Calculated properties

reaction of Ir(CH2CHCH2)(CO)3 with HCl to form IrCl(CO)3 and CH3CHCH2 in the gas phase by transition-state theory with Eckart tunneling on PBE0-D3(BJ)//ωB97X-D3(BJ) (remark: the same calculation in ωB97M-V missed its lab check on rates; part of the path wasn't followed, so the barrier may be higher) -> log10 of the rate constant in cm³ molecule⁻¹ s⁻¹ (100 °C, high-pressure limit) -17.4, log10 of the rate constant in cm³ molecule⁻¹ s⁻¹ (200 °C, high-pressure limit) -16.5, log10 of the rate constant in cm³ molecule⁻¹ s⁻¹ (300 °C, high-pressure limit) -15.9, log10 of the rate constant in cm³ molecule⁻¹ s⁻¹ (400 °C, high-pressure limit) -15.5
gas-phase reaction SiH3(OH) → SiH2 + H2O by CCSD(T)//PBE0-D3(BJ) (remark: not checked against measurements) -> reaction enthalpy at 298 K 306.0 kJ/mol
Mg-doped polar orthorhombic HfO2 (Pca2₁) with Mg on 3.12% of cation sites and charge-compensating vacancies on 1.56% of O sites, biaxially strained (0%) (001) film, one Hf31MgO63 special quasi-random supercell, monodomain state, direction 1 the long axis and direction 3 the polar axis, with P measured from fluorite by r2SCAN+rVV10 (remark: not checked against measurements) -> elastic constant C11 393 GPa, elastic constant C22 404 GPa, elastic constant C33 403 GPa, elastic constant C23 132 GPa, elastic constant C13 117 GPa, elastic constant C12 151 GPa
reactant complex of the gas-phase abstraction Pt(MeCp)(CH3)3 + Cl → Pt(MeCp)(CH2)(CH3)2 + HCl, total electron spin 1/2 by ωB97M-V//ωB97X-D3(BJ) (remark: not checked against measurements) -> enthalpy at 298 K relative to the separated reactants -121.6 kJ/mol
gaseous SeO3⁺, doublet, cation of: selenium trioxide by ωB97X-D3(BJ) -> harmonic wavenumber (mode 1 of 6 in ascending order) 232 cm-1, harmonic wavenumber (mode 2 of 6 in ascending order) 234 cm-1, harmonic wavenumber (mode 3 of 6 in ascending order) 304 cm-1, harmonic wavenumber (mode 4 of 6 in ascending order) 736 cm-1, harmonic wavenumber (mode 5 of 6 in ascending order) 1038 cm-1, harmonic wavenumber (mode 6 of 6 in ascending order) 1157 cm-1
an antiparallel bilayer of PtS2 in AbC AcB stacking, under a vertical pressure of 8 GPa, sites lettered from the bottom, anions in capitals by optB86b-vdW (remark: not checked against measurements) -> electrostatic potential step (vacuum above minus below) 180.6 mV, interlayer shear mode of rigid layers 35.0 cm-1, interlayer breathing mode of rigid layers 62.7 cm-1, mean electrostatic potential at the upper layer's atoms minus the lower's 164.0 mV
Cu in Fm-3m, Ag on Cu's site by RPBE (remark: the same calculation in PBEsol missed its lab check) -> isotropic principal value of the elastic dipole (positive if it expands the crystal) 5.1 eV
alpha-PbO2-type polymorph of TiO2 with 1 aluminum and 1 vanadium co-substituted for titanium in every 16 formula units, stress-free C2 structure, lowest-energy arrangement identified by r2SCAN+rVV10 (remark: not checked against measurements; the α-PbO2-type cell's phonons weren't tested) -> mean bond length of Ti 1.936 Å, effective coordination number of Ti 5.5, mean bond length of Al 1.911 Å, effective coordination number of Al 6, mean bond length of V 1.801 Å, effective coordination number of V 4.5
amorphous SiO2, reaction Si-O + H2S → Si-SH + H-O of one molecule with one Si-O bond, at one 1.61 Å bond picked as typical, with the attacked Si bonded to 4 O, and the leaving O to 2 Si at an angle of 158° to the bond by transition-state theory on r2SCAN+rVV10 (remark: not checked against measurements; a learned potential made the glass; no tunnelling or back reaction) -> log10 of the prefactor in s⁻¹ (including the zero-point term, 900 °C) 11.5
gaseous Mg(OH)(OEt)⁺, doublet, cation of: ethoxo(hydroxo)magnesium by ωB97X-D3(BJ) -> zero-point energy 2.137 eV
the reaction Mo(NO)* → Mo* + NO* on Mo(110) by harmonic transition-state theory on r2SCAN+rVV10//rev-vdW-DF2 (remark: the same calculation in rev-vdW-DF2 missed its lab check on barriers) -> log10 of the backward rate constant in s⁻¹ (300 °C, per site at unit coverages) 7.3
hydroxylated monoclinic ZrO2(-111) with 4.5 bridging OH nm⁻², reaction [C4H8O]H* + Ru(EtCp)2 → [C4H8O]Ru(EtCp)* + EtCpH (Ru(EtCp)2 = bis(ethylcyclopentadienyl)ruthenium) at a full inhibitor layer of butanal (bound by butanal + H* → C4H9O*; 3.0 per nm²), less one molecule per cell,, 1.33 nm² of surface per supercell by rev-vdW-DF2//r2SCAN+rVV10 (remark: not checked against measurements) -> reaction energy (from the separated reactants to the adsorbed products) 1.27 eV
gas-phase reaction TaF4(NMe2) → TaF3(NMe2) + F by PBE0-D3(BJ) -> Ta-F distance to the leaving ligand in the reactant 1.881 Å, total Wiberg-Mayer bond order to the leaving ligand 0.79, relaxed force constant of the bond that breaks 421 N/m, Bader charge on the leaving ligand in the reactant -0.69 e, electronic dissociation energy to unrelaxed fragments 666 kJ/mol
surface-hydroxylated m-HfO2(-111) (2.3 OH_t and 2.3 OH_br per nm²), surface O atom (bonded to 2 Hf, and to Hf of the adsorbate; 0.7 Å below the adsorbate-free surface's top heavy atom) beside the adsorbed product of the step O-H* + O-Hf(OMe)3* → (O)2Hf(OMe)2* + MeOH (earlier: Hf(OMe)4 monomer binds at O-H and loses OMe as MeOH), areal coverage of 0.76 per square nanometer by r2SCAN+rVV10 (remark: the product may have lower forms) -> shortest bond length O-Hf 2.11 Å, longest bond length O-Hf 2.13 Å, bond length O-Hf (to the adsorbate) 2.05 Å
a-TiO2 (4.1 OH/nm²), reaction O-H* + TiCl4 → O-TiCl3* + HCl at a full inhibitor layer of butanethiol (bound by BuSH + OH* → C4H9S* + H2O; 2.7 per nm²), 1.46 nm² of surface per supercell by r2SCAN+rVV10 (remark: not checked against measurements; one patch of a glass that a learned potential made; the separated products may be too high) -> reaction energy (from the separated reactants to the separated products) -0.51 eV
BN in F-43m, interstitial C by HSE06 (remark: a lower state may be missing; this method missed its lab check on levels) -> zero phonon line (electron capture at charge +1) 3.40 eV, relaxation energy (electron capture at charge +1) 0.63 eV, mean phonon energy (electron capture at charge +1) 144 meV, lower bound on the Huang Rhys factor (electron capture at charge +1) 4.4, classical barrier to nonradiative capture (electron capture at charge +1) 3.05 eV, emission peak if radiative (electron capture at charge +1) 2.77 eV
bare Ru(0001), bis(cyclopentadienyl)ruthenium adsorbed on a full inhibitor layer of trimethoxy(propyl)silane (bound by Si(nPr)(OMe)3 → SiC6H15O3* + ½ H2; 1.9 per nm²), 1.57 nm² cell, gas at 10 Pa by transition-state theory on rev-vdW-DF2//r2SCAN+rVV10 (remark: not checked against measurements; with estimated vibrations) -> log10 of the equilibrium fractional coverage by the intact molecule, ignoring reactions (250 °C) -7.2
cubic Ir (iridium) in Fm-3m, No. 225, substrate-free layer, 1.16 nm thick, parallel to the (100) plane, 6 ML, T = 300 K, I ∥ [001] by PBEsol on rescaled r2SCAN geometries (remark: not checked against measurements) -> ballistic conductance per width 26.2 G₀/nm, ballistic conductance per cross-sectional area 1.77 ×10¹⁵ S/m², ratio to the bulk's ballistic conductance per area 0.858, ratio to the bulk's conductivity (at the same constant relaxation time) 0.682
amorphous SiO2 with one OH group to six Si (modelled as Si36O75H6), reaction Si-O + NH3 → Si-NH2 + H-O of one molecule with one Si-O bond, at one 1.61 Å bond picked as typical, with the attacked Si bonded to 4 O, and the leaving O to 2 Si at an angle of 156° to the bond by PBE0-D3(BJ) on r2SCAN+rVV10 geometries (remark: not checked against measurements; the glass is a bond-switching model) -> energy of the molecule beside the bond before it reacts (relative to the free gas and the empty glass) -0.29 eV
CH3CCH_ads → CH3CC_ads + H_ads on silicon-terminated NiSi2(111) by r2SCAN+rVV10//rev-vdW-DF2 (remark: not checked against measurements) -> reaction energy (each species adsorbed separately) 0.77 eV
Cr-substituted wurtzite AlN (33.3% cation-site substitution), stress-free, one Al32Cr16N48 SQS, most favourable unconstrained ferroelectric reversal path identified in a cell of 48 f.u. by PBEsol (remark: not checked against measurements; a structure has almost no gap, so the k-mesh may be too coarse; the saddle is unconfirmed; an electronic state is unsure) -> switching barrier 77.8 meV per formula unit
a-InGaZnO (In:Ga:Zn = 1:3:6), Zn atom (neighbours O at 1.82, 1.91 and 1.94 Å; nearest metal Zn at 2.87 Å; 2.49 Å from the defect) at interstitial H (charge +1; as a hydroxyl; nearest metals Zn at 2.4 Å, Zn at 2.5 Å, Zn at 2.5 Å, Zn at 2.6 Å and Ga at 2.8 Å) by LAK on r2SCAN geometries (remark: such values missed their lab check; a learned potential made the glass) -> quadrupole coupling C_Q of ⁶⁷Zn 55.6 MHz, field-gradient asymmetry η 0.39
amorphous In-Zn oxide (In:Zn = 1:3), O atom (bonded to 4 Zn; 2.84 Å from the defect) at an O vacancy holding two H (charge 0; as two H on metals; the missing O was bonded to 1 In and 3 Zn; nearest metals Zn at 1.9 Å, Zn at 2.1 Å, Zn at 2.2 Å, In at 2.3 Å and Zn at 3.0 Å) by r2SCAN (remark: not checked against measurements; a learned potential made the glass; with the core hole its sign may differ) -> initial-state O 1s binding-energy shift (relative to its element's mean in the defect-free film) -0.07 eV, initial-state O 1s binding-energy shift (relative to the same atom without the defect) -0.17 eV
BH2 on Cl/Rh(111) at an Cl precoverage of 4.0 atoms/nm², slab area 1.01 × 10⁻¹⁴ cm² per cell by rev-vdW-DF2 (remark: this method missed its lab check on clean surfaces) -> formation energy (against BH3(g) and H2(g)) -2.08 eV, change in adsorption energy from the clean surface (positive if weaker) 0.21 eV